* ordered NbW0.5Mo0.5 (P4/mmm): MACE-MPA-0 (machine-learned potential) shear modulus (Hill average) 75.88 GPa, Young's modulus (Hill average) 207.7 GPa, elastic constant C11 467.9 GPa, elastic constant C12 161.5 GPa, elastic constant C13 162.8 GPa, elastic constant C33 465.9 GPa
* TaNbAs2 (Pc): PET-OMat-S (machine-learned potential) shear modulus (Hill average) 89.70 GPa, Young's modulus (Hill average) 228.5 GPa, highest zone-centre vibration of the computed cell 282.0 cm⁻¹, energy of mixing from TaAs and NbAs in the I41md structure 1.472 meV/atom, Poisson's ratio (Hill average) 0.274, longitudinal speed of sound in a polycrystal 5.391 km/s
* CdCsP (P-6m2): PET-OMAD-S (machine-learned potential) shear modulus (Hill average) 17.60 GPa, Young's modulus (Hill average) 42.89 GPa, elastic constant C11 72.18 GPa, elastic constant C12 27.86 GPa, elastic constant C13 3.21 GPa, elastic constant C33 37.39 GPa
* ordered Ga0.25Al0.75N (Cm): DFT (PBEsol) shear modulus (Hill average) 116.1 GPa, Young's modulus (Hill average) 291.6 GPa, Poisson's ratio (Hill average) 0.256, Vickers hardness (empirical estimate) 17.53 GPa, longitudinal speed of sound in a polycrystal 9.391 km/s